Simulation summary

crystal  space group  system  theory  remark  result
TiAl3(1 0 1)  I4/mmm, tetragonal  D0_22 structure, 17.4 Å slab relaxed in a 1×1 surface cell, cleaved between planes 0.87 Å apart, Al-terminated on both sides, one face, Ti atom 0.77 Å below the top atom  r2SCAN  r2SCAN probably overstates the clean faces' magnetism  outward displacement from the ideal bulk position 0.04 angstrom; lateral displacement relative to the bulk-terminated position 0.01 angstrom; q_Bader 0.87 e; minimum Ti-Al distance 2.713 angstrom; atomic moment μ_at 0.75 μ_B
InP  P63mc  (10-10) surface, wurtzite structure, 18.0 Å slab, relaxed in the 1×1 cell, cut between atomic planes 2.41 Å apart, with In and P outermost on both sides, for the P atom 1.45 Å below the outermost atom  r2SCAN  -  outward displacement from the ideal bulk position 0.00 angstrom; lateral displacement relative to the bulk-terminated position 0.01 angstrom; q_Bader -0.95 e; minimum P-In distance 2.531 angstrom
Cu3Sn(1 0 0)  Pmmn, orthorhombic  D0a structure, axes b < c < a, 16.4 Å slab, relaxed in the 1×1 cell, cut between atomic planes 1.35 Å apart, with Cu and Sn outermost on one side and Cu on the other, on the side cut with Cu outermost, for the outermost Cu atom  r2SCAN  -  outward displacement from the ideal bulk position -0.28 angstrom; lateral displacement relative to the bulk-terminated position 0.25 angstrom; q_Bader -0.07 e; shortest Cu-Cu interatomic distance 2.409 angstrom
IrAl(1 1 1)  Pm-3m, cubic  topmost Al atom on the Al-terminated side of a relaxed 15.5 Å thick (1×1) slab, other side Ir-terminated, cleaved between planes 0.86 Å apart  r2SCAN  r2SCAN probably overstates the clean faces' magnetism  outward displacement from the ideal bulk position -0.07 angstrom; lateral displacement relative to the bulk-terminated position 0.00 angstrom; q_Bader 1.68 e; minimum Al-Ir distance 2.594 angstrom
Ir  Fm-3m, cubic  step along [001] on the (110) surface, vicinal (650), 14.9 Å terraces, step height 1 ML, no reconstruction, Ir site with CN = 6 for r_cut = 3.25 Å  PBEsol  -  atomic shift from the bulk-truncated position perpendicular to the vicinal plane (positive toward the vacuum) -0.17 angstrom; average bond length change relative to bulk -3.2 %; occupied d-band center relative to the Fermi level -2.73 eV
AlP(1 1 0)  F-43m, cubic  19.4 Å thick slab, relaxed (1×1) surface cell, cleaved between planes 1.94 Å apart, both surfaces terminated by Al and P, Al atom 0.61 Å below the topmost atom  r2SCAN  -  outward displacement from the ideal bulk position -0.44 angstrom; lateral displacement relative to the bulk-terminated position 0.38 angstrom; q_Bader 2.02 e; minimum Al-P distance 2.311 angstrom
BeSe(1 1 1)  F-43m, cubic  top Se atom on the Se termination, 20.9 Å thick (1×1) slab with opposite Be and Se terminations, cut between layers 2.24 Å apart and relaxed  r2SCAN  may depend on the slab's thickness  outward displacement from the ideal bulk position 0.10 angstrom; lateral displacement relative to the bulk-terminated position 0.00 angstrom; q_Bader -1.27 e; minimum Se-Be distance 2.264 angstrom; atomic moment μ_at 0.04 μ_B
Pt  Fm-3m, cubic  step along [011] on the (100) surface, vicinal (5 -1 1), 6.9 Å terraces, step height 1 ML, no reconstruction, Pt site with CN = 7 for r_cut = 3.32 Å  PBEsol  -  atomic shift from the bulk-truncated position perpendicular to the vicinal plane (positive toward the vacuum) -0.19 angstrom; average bond length change relative to bulk -2.4 %; occupied d-band center relative to the Fermi level -2.68 eV
TiAl(1 0 0)  P4/mmm, tetragonal  CuAu-type (L1_0), slab thickness 15.9 Å, 1×1 in-plane periodicity, relaxed, separated at an interplanar spacing of 1.99 Å, Ti and Al outermost on each side, top-layer Al atom  r2SCAN  r2SCAN probably overstates the clean faces' magnetism  outward displacement from the ideal bulk position -0.02 angstrom; lateral displacement relative to the bulk-terminated position 0.00 angstrom; q_Bader -0.84 e; shortest Al-Al interatomic distance 2.784 angstrom; atomic moment μ_at 0.04 μ_B